| Crystal | Space group | Theory | Magnetic moment per atom [μB/atom] |
|---|---|---|---|
| Hf₇N₈ | #2 | r2SCAN+rVV10 | 0.00 |
| BiSc₃Te₂ | #12 | r2SCAN+rVV10 | 0.00 |